Computed values

amorphous Al2O3 with 7.2 OH per nm², H2 adsorbed on a full inhibitor layer of trichloro(propyl)silane (bound by Si(nPr)Cl3 + H* → SiC3H7Cl2* + HCl; 2.7 per nm²), 1.11 nm² cell / transition-state theory on optB88-vdW//r2SCAN+rVV10 (remark: r2SCAN+rVV10 missed its lab check on layers' densities and losses; one patch of a glass that a learned potential made; the slab has a lower form) / Arrhenius E_des for intact molecular desorption at 250 °C: 0.08 eV / log10 of the rate constant for non-dissociative desorption in s⁻¹ at 150 °C: 11.8 / log10 of the rate constant for non-dissociative desorption in s⁻¹ at 250 °C: 12.0 / log10 of the rate constant for non-dissociative desorption in s⁻¹ at 350 °C: 12.1 / log10 of the rate constant for non-dissociative desorption in s⁻¹ at 450 °C: 12.1
amorphous SiO₂ with 4.1 OH/nm², bis(2,4-dimethylpentadienyl)ruthenium adsorbed on a full inhibitor layer of acetic acid (bound by AcOH + OH* → C2H3O2* + H2O; 3.4 per nm²), less one molecule per cell,, slab cell with a surface area of 1.45 nm² / transition-state theory on r2SCAN+rVV10 (remark: not checked against measurements; one patch of a glass that a learned potential made; the slab has a lower form; with estimated vibrations) / Arrhenius E_des for intact molecular desorption at 250 °C: 0.66 eV / base-10 logarithm of the Arrhenius A factor for non-dissociative desorption in s⁻¹ at 250 °C: 18.9 / log10 of the rate constant for non-dissociative desorption in s⁻¹ at 150 °C: 11.1 / log10 of the rate constant for non-dissociative desorption in s⁻¹ at 250 °C: 12.6